First-principles data

Compound	Space group	Case	Method	Result
Mo₂N₃Ti	No. 164	at 1.5 GPa	DFT (PBEsol)	density of states within about 0.2 eV of the Fermi level 0.491 states/eV per atom
MoNbO₅	No. 38	at 8 GPa	LAK	density of states within about 0.2 eV of the Fermi level 0.118 states/eV per atom; spin polarisation near the Fermi level 75.85 %; largest spin moment on one atom 0.923 μB